With DFT (r2SCAN), we obtain for fcc niobium dihydride a min. optical phonon freq. at Γ (imag. as negative) of 1058 cm^-1, a λe-ph of 0.455 and a mean free path le of conduction electrons at 300 K of 6.668 nm.